hydroxylated (001) surface of monoclinic HfO₂ with 7.6 bridging OH groups per nm², surface Hf atom (bonded to 7 O, and to N of the adsorbate; 1.3 Å below the adsorbate-free surface's top heavy atom) beside intact adsorbed N2H4, areal coverage of 0.95 per square nanometer by PBEsol ΔSCF on r2SCAN+rVV10 geometries (remark: its lab check passed, but had no case like this; less sure for a transition metal in a compound) -> XPS chemical shift of Hf 4f7/2 from the substrate component 0.22 eV